Sr₂Ga₂Te₅ (R3̄m) was studied in r2SCAN meta-GGA, where its crystallographic density Dx equals 4.90 g/cc, its energy relative to competing phases equals 137 meV per atom, its cohesion energy equals 3.30 eV per atom and its DOS at the Fermi level equals 0.04 per eV per atom.